DFT results

According to LDA, Zr₄Hf₂C₃N₃ (space group C2/m, No. 12) has a volumetric mass density of 9.287 g/cm³, an average distance from each atom to its closest neighbor of 2.252 angstrom, a unit cell dimension a of 12.15 angstrom, a lattice parameter b of 3.188 angstrom, a cell length c of 7.737 angstrom and a β (conventional cell) of 107.4 degrees.

According to PBE, AgTi₂ (001) (space group I4/mmm, No. 139) (thickness t = 12.1 Å) has an average DOS within approximately ±0.2 eV of the Fermi level of 1.697 states/eV per atom.

At the PET-MAD-S 1.6 (machine-learned potential) level, Al₆P₃Sb₂As (space group Pm, No. 6) shows an enthalpy of formation of -0.5 eV/atom.

According to r2SCAN, Pd₂GdP₂ (100) (space group I4/mmm, No. 139) (thickness t = 6.2 Å) has a maximum spin magnetic moment on a single atom of 7.187 μ_B.

At the PBEsol level, the (10-10) surface of Au2CuSn3 (space group P-3m1) (7.4 Å film) shows a work function of 4.3 eV.

According to PBEsol, Al₂NP (112̄0) (space group R3m, No. 160) (thickness t = 3.4 Å) has an electron affinity (EA) of 3.3 eV.

At the PBE+D3(BJ) level, AgSbBr4 (space group P2/m) shows a cell volume per atom of 30 Å³/atom.

According to PBEsol, Nb (311) (space group Im3̄m, No. 229) (thickness t = 5.0 Å) has an average DOS within approximately ±0.2 eV of the Fermi level of 1.323 states/eV per atom.